Calculated properties

r²SCAN+rVV10 predicts that a free-standing (110) film of 6 cation layers cut from tetragonal (P42/nmc) HfO2 (indexed on a 3.6 × 3.6 × 5.2 Å cell, with 4 H2O taken up on each face per 26 Å² cell) (remark: not checked against measurements) has an effective coordination number (ECoN) of cation layer 1, counted from the surface (average of the two surfaces) of 7.8, an effective coordination number (ECoN) of cation layer 2, counted from the surface (average of the two surfaces) of 6.3 and an effective coordination number (ECoN) of cation layer 3, counted from the surface (average of the two surfaces) of 6.9.
one-shot HSE06 on r²SCAN+rVV10 orbitals and geometries gives a freestanding (101)-oriented ZrO2 thin film 12 cation layers thick, cut from the ferroelectric orthorhombic Pca2_1 phase (bulk P ∥ c, clean slab, +/− faces set by P as cut) (remark: not checked against measurements; the film left that phase as it relaxed, and what it became depends on the search) a surface excess energy per unit area relative to the parent crystal, averaged over both sides of 1.728 J/m² and a relative energy ΔE referenced to monoclinic P21/c bulk of 395.7 meV per cation.
r²SCAN+rVV10 predicts that polar orthorhombic (Pca21) HfO2 with Al on 6.25% of the cation sites and compensating vacancies on 1.56% of the O sites ((001) film at +1% biaxial strain, one quasi-random Hf30Al2O63 cell, single domain, axis 1 the long one and 3 along the polarization as counted from fluorite) (remark: not checked against measurements) has a stiffness matrix element C44 of 79 GPa, a stiffness matrix element C55 of 60 GPa and a stiffness matrix element C66 of 98 GPa.
PBE0-D3(BJ)//ωB97X-D3(BJ) gives gaseous NHEt (name: ethylaminyl radical) (remark: not checked against measurements) an ionisation energy (vertical) of 10.12 eV, an ionization energy (adiabatic, cation rearranged) of 5.39 eV, an electron affinity (vertical) of 0.24 eV and an anion VDE of 0.45 eV.
r²SCAN-D4//ωB97X-D3(BJ) predicts that the gas-phase dissociative electron attachment e⁻ + InMe2(NHtBu) → InMe2⁻ + NHtBu (remark: not checked against measurements) has a thermodynamic threshold energy at 0 K of 1.59 eV.
LDA predicts that Hf-substituted rutile TiO2 (1 Hf_Ti per 8-f.u. cell) (coherent (110) film at 0% biaxial strain, one C2/m domain, ideal rutile axes chosen so that a ≤ b, 0 K, strain held constant) (remark: the same calculation in r2SCAN+rVV10 missed its lab check; for one orientation of the dopants; undoped rutile TiO2 comes out much too soft) has a min. principal dielectric constant (static) of 139, an intermediate principal value of the static permittivity tensor of 166 and a static relative permittivity ε_r (maximum principal value) of 253.
transition-state theory on rev-vdW-DF2//r²SCAN+rVV10 predicts that the reaction Ru(EtCp)2 → C14H17Ru* + H* (by C-H scission, on the surface's metal atoms; Ru(EtCp)2 = bis(ethylcyclopentadienyl)ruthenium) at a full inhibitor layer of acetic acid (bound by AcOH → C2H3O2* + ½ H2; 5.6 per nm²) on pristine TiN(100) (10 Pa gas pressure, 1.78 nm² cell) (remark: not checked against measurements; from a constrained structure, not a true saddle; with estimated vibrations) has an Arrhenius activation energy for reaction from the adsorbed state (250 °C) of 3.09 eV, a log10 of the rate constant from the adsorbed state in s⁻¹ at 250 °C of -16.3 and a log10 of the reaction probability per surface collision at 250 °C of -31.1.
rev-vdW-DF2 gives the reaction Ta(N(CH3)2)2(NH2)* + H* → Ta(N(CH3)2)(NH2)* + HN(CH3)2* on N-terminated ε-TaN(10-11) (remark: this method puts whole depositions too far uphill) a ΔE of reaction with adsorbates at infinite separation of 0.53 eV.
LDA predicts that the perovskite modification of SrTiO3 ((111) film clamped to the lattice of SrNbO3, space group Cc, pseudocubic axes a ≤ b ≤ c) (remark: not checked against measurements; omits the quantum motion that keeps real SrTiO3 non-polar) has an average a-axis polar displacement of titanium atoms of 0.099 Å, a mean Ti polar displacement along the b axis of 0.076 Å and an average c-axis polar displacement of titanium atoms of 0.072 Å.
harmonic transition-state theory on optB88-vdW//rev-vdW-DF2 gives BCl3* → BCl2* + Cl* on Mo(321) precovered with 23.4 B/nm² (A = 1.11 nm²) (remark: the same calculation in rev-vdW-DF2 missed its lab check on clean surfaces' barriers; the surface itself rearranges; the layer rearranges into a lower form than its reference; an adsorbed state may be short-lived; the layer has a lower arrangement that the search missed; the saddle has no imaginary mode on a rigid slab; counts from the reactant's rearranged layer) a log₁₀ of the forward rate constant k_f (s⁻¹) at 200 °C of 12.4, a log₁₀ of the forward rate constant k_f (s⁻¹) at 300 °C of 12.5 and a log₁₀ of the forward rate constant k_f (s⁻¹) at 400 °C of 12.5.
r²SCAN + Boltzmann transport with a constant mean free path predicts that Sr3In11 (Immm) (r2SCAN structure, axes a < b < c) (remark: this method missed its lab check; a component's sign depends on the scattering that is assumed; the bands' parts of the mean Hall coefficient nearly cancel, so unequal scattering could change even its sign) has an ordinary R_H at 295 K (H ∥ a, low-field limit, negative if electron-like) of 1.73 ×10⁻¹⁰ m³/C, an ordinary R_H at 295 K (H ∥ b, low-field limit, negative if electron-like) of 4.32 ×10⁻¹⁰ m³/C, a low-field ordinary R_H (295 K, H ∥ c) of -3.06 ×10⁻¹⁰ m³/C and a direction-averaged initial slope dρ_H/dB of the ordinary Hall resistivity at 295 K (negative if electron-like) of 0.999 ×10⁻¹⁰ m³/C.
PBEsol gives Ta 4-mer on Si(111) with a complete CH3 termination of one CH3 on every top Si atom (most favorable adsorption geometry found, cluster unreacted with the surface) (remark: the same calculation in r2SCAN+rVV10 missed its lab check; rests on an intact structure that is metastable against reacting with the surface) an energy per atom relative to the bulk metal of 3.91 eV, an average energy per atom needed to remove all atoms of the cluster from the surface to vacuum as free atoms of 5.02 eV and a ΔE of fission into supported clusters of size 2 and 2 of 6.51 eV.
a collision-limit estimate on ωB97M(2)//PBE0-D3(BJ) with Lindemann falloff predicts that the gas-phase reaction AlBrCl2 → AlBrCl + Cl (remark: not checked against measurements) has a log10 of the upper-bound rate coefficient in s⁻¹ (300 °C, 100 Pa N2 buffer gas) of -29.4.
HSE06 gives a substitutional Au impurity at the Ga site in gallium arsenide (remark: spin-orbit coupling matters here, and is left out; less sure for a partly filled d or f shell) a (0/−) level relative to the valence band maximum of 0.51 eV, a (0/−) level's depth below the conduction band minimum of 0.84 eV, a (−/2−) level relative to the valence band maximum of 0.81 eV and a (−/2−) level's depth below the conduction band minimum of 0.55 eV. In the lab, GaAs (F-43m) shows a defect level above the valence band of 0.05 eV (for Au, acceptor, Hall effect) and a defect level above the valence band of 0.4 eV (for Au, acceptor, Hall effect).
scalar-relativistic r²SCAN gives an isolated system of one neutral potassium atom and one neutral yttrium atom (lowest-lying state found, measured from the free-atom dissociation limit) (remark: not checked against measurements) an interatomic potential energy U(r) at r = 1.2 Å of 65.49 eV, an interatomic potential energy U(r) at r = 1.3 Å of 45.85 eV, an interatomic potential energy U(r) at r = 1.4 Å of 32.49 eV, an interatomic potential energy U(r) at r = 1.5 Å of 23.10 eV, an interatomic potential energy U(r) at r = 1.6 Å of 16.48 eV and an interatomic potential energy U(r) at r = 1.8 Å of 8.383 eV.
RPBE on r²SCAN geometries predicts that Mo on Ni's site in amorphous Ni60Nb40 (mean over sites) (remark: the same calculation in r2SCAN missed its lab check; a learned potential made the glass; only 1 site gave a value; sites were chosen for an easy hop of the host's atom) has a Q − Q_self for the vacancy hop, with Ni as the self-diffusing atom (barrier difference less binding) of -0.09 eV.
ωB97X-D3(BJ) predicts that gaseous Zr(CH2Ph)Cl3⁺ (doublet, rearranged, cation of: (benzyl)trichlorozirconium) has a zero-point vibrational energy of 3.332 eV.
r²SCAN + T-matrix and Boltzmann transport predicts that a substitutional Sc impurity at the C site in 4H-silicon carbide (4H polytype, hexagonal C site, charge state +1, Sc relaxed off-center, resembling a vacancy-interstitial pair, free-carrier scattering neglected, defect concentration 1×10²⁰ cm⁻³, directionally averaged) (remark: this method missed its lab check on dopants that give free carriers; the defect's scattering is probably a little low) has a LTC at 300 K with the defect modelled solely by changes in interatomic force constants of 196 W/mK.
LAK predicts that LaRhGe2 (Cmcm) (r2SCAN structure, axes c < a < b) has a ballistic conductance per unit area across the (111) plane of 0.586 ×10¹⁵ S/m².
rev-vdW-DF2 predicts that bilayer PtS2 in antiparallel alignment as it slides from the AbC AcB to the AbC BaC configuration (with +4% biaxial strain applied, stacking notation starts at the bottom, capitals mark anions) (remark: the same calculation in r2SCAN+rVV10 missed its lab check; sensitive to the choice of valence shells) has a FK-model width of a shear domain boundary of 3.01 nm.
ωB97M-V//ωB97X-D3(BJ) gives the reaction MoHF4(g) → MoHF3(g) + F(g) (remark: not checked against measurements) a bond dissociation energy at 0 K of 3.79 eV.
r²SCAN+rVV10 gives the band of the O-H stretch of hydrogen-bonded OH bonded to Si (the higher in wavenumber of 2 such; one mode per cell) at the reacting site after the step O-SiH3* + H2O → O-SiH2(OH)* + H2 (earlier: SiH3(NiPr2) binds at O-H and loses NiPr2 as HNiPr2) on OH-terminated α-cristobalite SiO2(101) with 4.9 single Si-OH groups per nm² (simulation cell of 1.6 nm²) (remark: not checked against measurements; the product may have lower forms) an IR band intensity per simulation cell (electric field along the surface normal) of 66 km/mol.
HISS gives V_O with added N near the a-SiO2/a-InGaZnO4 interface (model 2) (at a depth of 1.2 Å in amorphous InGaZnO4 from interface 1) (remark: one site in one model; the defect moves or rebonds away from this site; a nearby site is lower; a lower structure may be missing; an unsure charge correction; not checked against measurements) an E_bind of N (isolated-atom reference, positive = stable against loss of the atom), E_F at the amorphous InGaZnO4 VBM of 2.90 eV.
r2SCAN predicts that interstitial molecular O2 in amorphous indium gallium oxide (In:Ga = 3:1) (charge -1, as a superoxide ion, with O bonded to In at 2.33 Å, In at 2.47 Å, and O bonded to In at 2.24 Å) (remark: a learned potential made the glass) has a d_O–O of 1.313 Å, a highest harmonic wavenumber of the defect with the host atoms frozen of 1216 cm^-1 and a mean Bader charge on those oxygen atoms of -0.40 e.